Computed values

compound, symmetry, case, method, computed electronic band gap [eV]
ordered MgGa0.5Al1.5O4, "R-3m, #166", -, HSE06@PBE, 6.3
ZrPtS2Se2, "Pm, #6", "sheet, 1-layer", PBE0@PBE, 2.1